[DFT (PBEsol)] Ba2SrCa (space group Pmmm): calculated band gap = 0.00 eV
[HSE06 hybrid DFT] tetragonal CdIn2Se4 (space group I-42m): calculated band gap = 1.68 eV; vs experiment: CdIn2Se4 (phase not stated): band gap 1.55 eV (298 K)